According to binary-encounter-Bethe (BEB) theory on G0W0 levels//ωB97X-D3(BJ), gaseous Ge(allyl)Cl3 (name: (allyl)trichlorogermane) (remark: not checked against measurements) has an energy of the electron-impact ionisation cross-section maximum of 69 eV.

At the binary-encounter-Bethe (BEB) theory on G0W0 levels//ωB97X-D3(BJ) level, gaseous AsH(vinyl) (name: hydrido(vinyl)arsenic) (remark: not checked against measurements) shows an energy of the electron-impact ionisation cross-section maximum of 62 eV.

At the binary-encounter-Bethe (BEB) theory on G0W0 levels//ωB97X-D3(BJ) level, gaseous Ga(allyl)Me (name: (allyl)(methyl)gallium) (remark: not checked against measurements) shows an energy of the electron-impact ionisation cross-section maximum of 70 eV.

According to binary-encounter-Bethe (BEB) theory on G0W0 levels//ωB97X-D3(BJ), gaseous GeH2(vinyl) (name: dihydrido(vinyl)germanium) (remark: not checked against measurements) has an energy of the electron-impact ionisation cross-section maximum of 62 eV.

According to binary-encounter-Bethe (BEB) theory on G0W0 levels//ωB97X-D3(BJ), gaseous Me2O (name: dimethyl ether) (remark: not checked against measurements) has an energy of the electron-impact ionisation cross-section maximum of 81 eV.

At the binary-encounter-Bethe (BEB) theory on G0W0 levels//ωB97X-D3(BJ) level, gaseous Zn(NMe2)2 (name: bis(dimethylamido)zinc) (remark: not checked against measurements) shows an energy of the electron-impact ionisation cross-section maximum of 78 eV.

According to binary-encounter-Bethe (BEB) theory on G0W0 levels//ωB97X-D3(BJ), gaseous SiCl4 (name: silicon tetrachloride) (remark: not checked against measurements) has an energy of the electron-impact ionisation cross-section maximum of 70 eV.

At the binary-encounter-Bethe (BEB) theory on G0W0 levels//ωB97X-D3(BJ) level, gaseous As(NMe2)2 (name: bis(dimethylamido)arsenic) (remark: not checked against measurements) shows an energy of the electron-impact ionisation cross-section maximum of 70 eV.

According to binary-encounter-Bethe (BEB) theory on G0W0 levels//ωB97X-D3(BJ), gaseous ZnEt2(PMe3) (name: diethyl(trimethylphosphine)zinc) (remark: not checked against measurements) has an energy of the electron-impact ionisation cross-section maximum of 74 eV.

At the binary-encounter-Bethe (BEB) theory on G0W0 levels//ωB97X-D3(BJ) level, gaseous BaMe2 (name: dimethylbarium) (remark: not checked against measurements; too low, as an outer core shell is left out) shows an energy of the electron-impact ionisation cross-section maximum of 52 eV.

At the binary-encounter-Bethe (BEB) theory on G0W0 levels//ωB97X-D3(BJ) level, gaseous BFBr (name: bromofluoroboron) (remark: not checked against measurements) shows an energy of the electron-impact ionisation cross-section maximum of 74 eV.

At the binary-encounter-Bethe (BEB) theory on G0W0 levels//ωB97X-D3(BJ) level, gaseous SiMe2I2 (name: diiododimethylsilane) (remark: not checked against measurements) shows an energy of the electron-impact ionisation cross-section maximum of 58 eV.

At the binary-encounter-Bethe (BEB) theory on G0W0 levels//ωB97X-D3(BJ) level, gaseous SnHCl3 (name: trichlorohydridotin) (remark: not checked against measurements) shows an energy of the electron-impact ionisation cross-section maximum of 66 eV.

At the binary-encounter-Bethe (BEB) theory on G0W0 levels//ωB97X-D3(BJ) level, gaseous InMe (name: methylindium) (remark: not checked against measurements) shows an energy of the electron-impact ionisation cross-section maximum of 66 eV.

At the binary-encounter-Bethe (BEB) theory on G0W0 levels//ωB97X-D3(BJ) level, gaseous P(O)H (name: hydridooxophosphorus) (remark: not checked against measurements) shows an energy of the electron-impact ionisation cross-section maximum of 77 eV.

At the binary-encounter-Bethe (BEB) theory on G0W0 levels//ωB97X-D3(BJ) level, gaseous GeMe3(NHMe) (name: trimethyl(methylamino)germane) (remark: not checked against measurements) shows an energy of the electron-impact ionisation cross-section maximum of 70 eV.

At the binary-encounter-Bethe (BEB) theory on G0W0 levels//ωB97X-D3(BJ) level, gaseous SnCp (name: (cyclopentadienyl)tin) (remark: not checked against measurements) shows an energy of the electron-impact ionisation cross-section maximum of 60 eV.

According to binary-encounter-Bethe (BEB) theory on G0W0 levels//ωB97X-D3(BJ), gaseous CF2ClBr (name: bromochlorodifluoromethane) (remark: not checked against measurements) has an energy of the electron-impact ionisation cross-section maximum of 82 eV.